First-principles data

scandium(III) selenide (Sc2Se3) [Fddd], neutral selenium monovacancy (VSe), Se-rich; r2SCAN meta-GGA; formation energy: 3.55 eV
(001)-oriented Tb3Cu2Ge4 surface [C2/m]; r2SCAN meta-GGA; work function: 4.22 eV